Crystal  Functional  Remark  Co-C distance to the leaving ligand in the reactant [Å]  Total Wiberg-Mayer bond order to the leaving ligand  Relaxed force constant of the bond that breaks [N/m]  Bader charge on the leaving ligand in the reactant [e]  Electronic dissociation energy to unrelaxed fragments [kJ/mol]
the gas-phase reaction CoCp(CO)(N2) → CoCp(N2) + CO  PBE0-D3(BJ)  a ground state's spin is unsure  1.730  0.99  339  -0.21  146
gas-phase reaction CoMe(CO)4 → Co(CO)4 + Me  PBE0-D3(BJ)  -  2.048  0.56  166  -0.15  216